Crystal & Space group & System & Theory & Remark & Result \\
\hline
Co$_{62}$B$_{22}$Zr$_{16}$ glass & - & - & r2SCAN & a learned potential made the glass; the density missed its lab check & mean coordination by solid-angle shells 11.780; mean bond length by solid-angle shells 2.505 Å \\
calcite-type zinc carbonate & - & Cu$_{Zn}$, optimal growth conditions for forming the defect & r2SCAN with HSE06 band edges & - & formation energy with Fermi level at valence band top (charge 0) 0.20 eV \\
rhombohedral RhF$_3$ (rhodium trifluoride) & No. 167 & Cl$_{F}$ & r2SCAN with HSE06 band edges & - & transition level above valence band (+1/0) 0.09 eV \\
tetragonal AuNb$_2$Hf & No. 99 & - & r2SCAN & - & quadrupole coupling size (Au) 284 MHz; highest NQR line (Au) 142 MHz \\
Fe3Pd4Pt & Pmma & - & r2SCAN + SOC & - & orbital moments (spins along b, Pt) 0.104 μB; orbital moments (spins along a, Pt) 0.078 μB \\
Os(0001) bonded to LaScO$_3$(010) & - & - & r2SCAN+rVV10 & this method failed a lab check: a work of adhesion's change between two substrates & work of separation 1.21 J/m²; work of adhesion (at most twice the metal's surface energy) 1.21 J/m²; contact angle 132 degrees \\
trigonal ordered CdTe$_{0.2}$Se$_{0.8}$ & No. 156 & - & r2SCAN + SOC & The undoped crystal's own electrons and holes change the coefficient by 10 μV/K or more up to 10¹⁹ per cm³ at 600 K and up to 10¹⁹ at 900 K, and the second set's often at heavier doping and lower temperature too. Those values, of which some even have their sign reversed, hang on the gap, and on giving electrons and holes the same relaxation time. r2SCAN usually makes a gap too narrow. HSE06 gives these bands a gap of 0.58 eV & undoped Seebeck coefficient (c, 300 K) -494 μV/K; undoped Seebeck coefficient (c, 600 K) -304 μV/K; undoped Seebeck coefficient (c, 900 K) -238 μV/K \\
Tb2Co7B3 & P6/mmm & - & r2SCAN & - & states at Fermi level 0.39 per eV per atom; unenhanced Sommerfeld coefficient 10.9 mJ/(mol K²) \\